DFT results

[DFT-r2SCAN] Pd2Pt5Al (Pbam): formation energy = -0.37 eV per atom
[DFT-r2SCAN] intermetallic RhCu₅ (Cmmm, no. 65): formation energy = 0.01 eV per atom
[DFT-r2SCAN] intermetallic V₂Ni (P4₂/mnm, no. 136): formation energy = -0.18 eV per atom
[DFT-r2SCAN] SrMgGe₂O₆ (C2/c, no. 15): formation energy = -2.46 eV per atom
[DFT-r2SCAN] intermetallic CrPd₂ (Immm, no. 71): formation energy = -0.16 eV per atom
[DFT-r2SCAN] intermetallic RhIrGa₄ (I4₁/amd, no. 141): formation energy = -0.46 eV per atom
[DFT-r2SCAN] sodium lithium gold selenide (Na₂LiAuSe₂) (Ibam, no. 72): formation energy = -1.03 eV per atom
[DFT-r2SCAN] intermetallic Sr₃Pt₂Cu₄ (C2/m, no. 12): formation energy = -0.39 eV per atom
[DFT-r2SCAN] TiRhZn4 (F-43m): formation energy = -0.33 eV per atom
[r2SCAN+U] rubidium potassium plutonium iodide (RbK₂PuI₆) (R3, no. 146): formation energy = -1.62 eV per atom
[DFT-r2SCAN] rubidium indium hydride (RbInH₂) (Pnma, no. 62): formation energy = -0.23 eV per atom
[DFT-r2SCAN] SrY2Mg9 (R-3m): formation energy = -0.08 eV per atom